We ran r²SCAN on fcc NpH₂ (+2.4% biaxial strain parallel to (001), zero out-of-plane strain) (remark: not the ground state; doubtful: the cells may be in different spin or electronic states, so their differences needn't come from the stated change) and found that its E_strained − E_unstrained is 7.145 meV/atom and its mean in-plane normal stress in the tension-positive convention is 4.014 GPa.